Calculated properties

crystal  symmetry  theory  result
CuTi2O5  C2/c  DFT (r2SCAN)  stiffness coefficient c11 255 GPa; stiffness coefficient c12 125 GPa; stiffness coefficient c13 126 GPa; stiffness coefficient c22 280 GPa; stiffness coefficient c23 108 GPa; stiffness coefficient c33 302 GPa
ScZrAu6  Pmm2, no. 25  DFT (r2SCAN)  stiffness coefficient c44 57.2 GPa; stiffness coefficient c55 36.9 GPa; stiffness coefficient c66 35.3 GPa
Mg2Au3  I4/mmm  DFT (r2SCAN)  stiffness coefficient c11 109 GPa; stiffness coefficient c12 96.5 GPa; stiffness coefficient c13 86.4 GPa; stiffness coefficient c33 176 GPa; stiffness coefficient c44 48.9 GPa; stiffness coefficient c66 60.4 GPa
UCr4C4  I4/m, no. 87  DFT (r2SCAN)  stiffness coefficient c11 361 GPa; stiffness coefficient c12 92.3 GPa; stiffness coefficient c13 120 GPa; stiffness coefficient c33 303 GPa; stiffness coefficient c44 131 GPa; stiffness coefficient c66 107 GPa
CuPtWO6  Pc, no. 7  DFT (r2SCAN)  stiffness coefficient c46 -26.0 GPa
Y3Al4  Immm, no. 71  DFT (r2SCAN)  stiffness coefficient c44 63.8 GPa; stiffness coefficient c55 54.0 GPa; stiffness coefficient c66 78.5 GPa
Mo2Mn3Si  R-3m, no. 166  DFT (r2SCAN)  stiffness coefficient c11 324 GPa; stiffness coefficient c12 89.4 GPa; stiffness coefficient c13 82.8 GPa; stiffness coefficient c33 383 GPa; stiffness coefficient c44 128 GPa; stiffness coefficient c14 4.8 GPa
Cr2Ge2O7  C2/m, no. 12  r²SCAN+U  stiffness coefficient c11 261 GPa; stiffness coefficient c12 147 GPa; stiffness coefficient c13 148 GPa; stiffness coefficient c22 225 GPa; stiffness coefficient c23 126 GPa; stiffness coefficient c33 258 GPa
Mg2Ag2Au  C2/m, no. 12  DFT (r2SCAN)  stiffness coefficient c46 -3.7 GPa
MgPd5Bi  P4/mmm, no. 123  DFT (r2SCAN)  stiffness coefficient c11 162 GPa; stiffness coefficient c12 102 GPa; stiffness coefficient c13 117 GPa; stiffness coefficient c33 166 GPa; stiffness coefficient c44 63.4 GPa; stiffness coefficient c66 63.9 GPa
YFe11Si  C2/m, no. 12  DFT (r2SCAN)  stiffness coefficient c44 77.3 GPa; stiffness coefficient c55 78.3 GPa; stiffness coefficient c66 75.7 GPa; stiffness coefficient c15 5.6 GPa; stiffness coefficient c25 4.7 GPa; stiffness coefficient c35 -4.7 GPa
SrCu2O4  I41/a, no. 88  DFT (r2SCAN)  stiffness coefficient c11 166 GPa; stiffness coefficient c12 71.6 GPa; stiffness coefficient c13 92.0 GPa; stiffness coefficient c33 331 GPa; stiffness coefficient c44 49.1 GPa; stiffness coefficient c66 34.6 GPa
C4H16Mn2N2O14P2  P21/c, no. 14  r²SCAN+U+rVV10  stiffness coefficient c11 58.6 GPa; stiffness coefficient c12 16.3 GPa; stiffness coefficient c13 30.7 GPa; stiffness coefficient c22 51.0 GPa; stiffness coefficient c23 29.5 GPa; stiffness coefficient c33 74.9 GPa
CoSeO3·H2O  P21/c  r²SCAN+U+rVV10  stiffness coefficient c44 18.2 GPa; stiffness coefficient c55 32.5 GPa; stiffness coefficient c66 17.0 GPa; stiffness coefficient c15 -6.0 GPa; stiffness coefficient c25 2.3 GPa; stiffness coefficient c35 1.9 GPa
BaPdAl3  Cmcm  DFT (r2SCAN)  stiffness coefficient c44 45.1 GPa; stiffness coefficient c55 49.7 GPa; stiffness coefficient c66 39.6 GPa
CH2HgN5  P21/c, no. 14  r²SCAN+rVV10  stiffness coefficient c11 55.7 GPa; stiffness coefficient c12 33.7 GPa; stiffness coefficient c13 33.1 GPa; stiffness coefficient c22 53.1 GPa; stiffness coefficient c23 22.1 GPa; stiffness coefficient c33 31.6 GPa